First-principles data

In2GaN3 (space group P-4m2) was studied in r2SCAN0, where its computed minimum direct energy gap equals 1.987 eV.
SnPb4S2Te3 (space group I4mm) was studied in HSE06, where its computed minimum direct energy gap equals 0.285 eV.
Within rVV10, fluorotribromomethane (CBr3F) (space group Pnma) (at 3 GPa) is found to have a computed minimum direct energy gap of 2.908 eV.
Within GGA-PBEsol, Pb2Cd2SnS5 (space group I4mm) (remark: doubtful: the gap is so narrow that the bands may be crossed or inverted) is found to have a computed minimum direct energy gap of 0.553 eV.
diantimony tritelluride (Sb2Te3) (space group R-3c) (-2% uniaxial strain along [1-100]) was studied in r2SCANh, where its computed minimum direct energy gap equals 1.228 eV, its E(ε) − E(0) equals -31.11 meV per atom and its uniaxial tensile stress (negative in compression) equals 0.364 GPa.
Pb2HgSe2Cl2 (space group C2/m) was studied in r²SCAN, where its computed minimum direct energy gap equals 2.217 eV.
HfFeZn4 (space group F-43m) was studied in HSE06, where its computed minimum direct energy gap equals 0.240 eV.
Al4CO4 (space group Cmc21) (+1% biaxial strain in the (001) plane) was studied in GW (G0W0@PBEsol), where its computed minimum direct energy gap equals 5.797 eV.
Pb3ZnS4 (space group Pmn2_1) (on the lattice of Pb3SnS4) was studied in HSE06, where its computed minimum direct energy gap equals 1.769 eV.
Within r2SCAN+rVV10, lead(II) oxalate (PbC2O4) (space group C2/c) (+1.6% biaxial strain in the (010) plane) is found to have a computed minimum direct energy gap of 3.257 eV.
Within HSE06+D3(BJ), Al3Se2S (space group P3m1) (at 3 GPa) is found to have a computed minimum direct energy gap of 3.105 eV.
Within HSE06, In6PAs5 (space group C222) (+2% biaxial strain in the (100) plane) is found to have a computed minimum direct energy gap of 0.280 eV.